Simulation summary

cotunnite-type MnF2 (Pnma) by r2SCAN+U+rVV10 → magnetic moment 0.00 Bohr magnetons per atom